Computed values

Task: estimate the ωB97M-V//ωB97X-D3(BJ) result for the gas-phase ion-pair formation e⁻ + CF3COF → CF3⁺ + FCO⁻ (much stretched) + e⁻ (parent molecule: trifluoroacetyl fluoride) (remark: not checked against measurements).
Answer: 0 K thermochemical threshold energy 10.43 eV

Q: What does one-shot HSE06 on r²SCAN+rVV10 orbitals and geometries give for a freestanding HfO$_2$ membrane with (-101) faces and 8 cation layers, derived from the monoclinic P21/c polymorph (adsorbate density 5 H$_2$O/35 Å² on each face) (remark: not checked against measurements; some molecules are loosely bound and turn easily; sensitive to the arrangement of H; the k-mesh can miss a band edge)?
A: The electron affinity (E$_{vac}$ − bulk E$_C$), higher-E$_{vac}$ face is 1.05 eV and the electron affinity E$_{vac}$ − E$_C$ (bulk E$_C$, lower of the two faces' vacuum levels) is 0.95 eV.

Q: What does ωB97M-V//ωB97X-D3(BJ) give for gaseous RuF4 (name: ruthenium tetrafluoride)?
A: The contribution of ruthenium 4d atomic orbitals to the molecular orbital that loses an electron on vertical ionization is 51 %, the contribution of fluorine 2p atomic orbitals to the molecular orbital that loses an electron on vertical ionization is 46 % and the √⟨r²⟩ of the orbital emptied upon vertical ionization is 1.4 Å.

Task: estimate the LAK on r²SCAN geometries result for a Zn atom (bonded to 3 O; 2.81 Å from the defect) at an O vacancy holding two H (charge +2; as one H on metal and a hydroxyl; the missing O was bonded to 2 Ga and 1 Zn; nearest metals Ga at 2.0 Å, Zn at 2.1 Å, Ga at 2.5 Å, Ga at 3.1 Å and In at 3.4 Å) in non-crystalline InGaZnO$_4$ (remark: such values missed their lab check; a learned potential made the glass).
Answer: ⁶⁷Zn quadrupole coupling constant (C_Q) 52.9 MHz